Calculated properties

At the DFT-LDA level, trigonal ordered Mg$_{0.5}$Zn$_{0.5}$O (P3m1) shows a calculated E$_{g}$ of 1.62 eV. In experiments on Mg0.5Zn0.5O (alloy), the band gap is 4.5 eV (film).
At the TPSS level, hexagonal ordered IrNiGe$_{0.5}$Si$_{0.5}$ (P-6m2) shows a calculated E$_{g}$ of 0.00 eV.
At the PW91 level, trigonal InAgOS (P3m1) (under an applied pressure of 4 GPa) shows a calculated E$_{g}$ of 0.00 eV.
At the HSE06 hybrid DFT level, cubic Os$_{2}$Bi$_{2}$O$_{7}$ (Fd-3m) (+1.5% biaxial strain in (001), no Poisson relaxation) shows a calculated E$_{g}$ of 0.00 eV.